First-principles data

LDA (VWN) run on SrRh2Bi2 intermetallic (space group P2_1/m, monoclinic) finished: electronic DOS in a window of about ±0.2 eV centered on the Fermi energy = 0.644 states/eV per atom
BLYP run on YPdBi2 intermetallic (space group P4/nmm, tetragonal) finished: electronic DOS in a window of about ±0.2 eV centered on the Fermi energy = 0.565 states/eV per atom
hybrid DFT (HSE06) run on CaRhSi (space group P4/nmm), (100) surface, 10.2 Å film finished: electronic DOS in a window of about ±0.2 eV centered on the Fermi energy = 0.413 states/eV per atom
DFT-LDA run on YbIn3 (space group Pm-3m), (111) surface, 13.2 Å film finished: electronic DOS in a window of about ±0.2 eV centered on the Fermi energy = 0.575 states/eV per atom
DFT (r2SCAN) run on Rh5CuAl6 intermetallic (space group Immm, orthorhombic), (001) slab, film thickness 6.4 Å (remark: doubtful) finished: electronic DOS in a window of about ±0.2 eV centered on the Fermi energy = 0.308 states/eV per atom
mTASK run on Sc3HfPd4 (space group R-3m), (11-20) surface, 11.6 Å film finished: electronic DOS in a window of about ±0.2 eV centered on the Fermi energy = 0.606 states/eV per atom
DFT (PBEsol) run on rubidium palladium fluoride RbPdF6, (11-20)-cut slab, about 8 Å thick, orientation given in the ordered crystal's axes, with chlorine in place of the outermost fluorine (remark: doubtful: the average over energy may be far from the value at the Fermi level itself, and can even change the other way) finished: electronic DOS in a window of about ±0.2 eV centered on the Fermi energy = 0.699 states/eV per atom
DFT (r2SCAN) run on Pd6NiAl2 intermetallic, (001)-cut slab, ~12 Å thick ({110} of the parent tetragonal lattice), outermost Al replaced by Ga finished: electronic DOS in a window of about ±0.2 eV centered on the Fermi energy = 0.591 states/eV per atom
hybrid DFT (HSE06) run on CrNi5Zn4 intermetallic (space group P4/mmm, tetragonal) finished: electronic DOS in a window of about ±0.2 eV centered on the Fermi energy = 0.372 states/eV per atom
rev-vdW-DF2 run on ScPtAg intermetallic (space group P4/nmm, tetragonal) finished: electronic DOS in a window of about ±0.2 eV centered on the Fermi energy = 0.531 states/eV per atom
HSE12 run on MgPt5Pd2 intermetallic (space group I4/mmm, tetragonal), (100) slab, film thickness 5.8 Å (remark: doubtful: the k-mesh, or the interpolation on it, may be too coarse) finished: electronic DOS in a window of about ±0.2 eV centered on the Fermi energy = 0.610 states/eV per atom
DFT (r2SCAN) run on Hf2Se3 (space group P21/m) finished: electronic DOS in a window of about ±0.2 eV centered on the Fermi energy = 0.205 states/eV per atom